DFT results

| Compound | Theory | Electronic density of states near the Fermi level (within about 0.4 eV) [states/eV per atom] |
|---|---|---|
| PdCoO₂ delafossite | DFT (LDA) | 0.375 |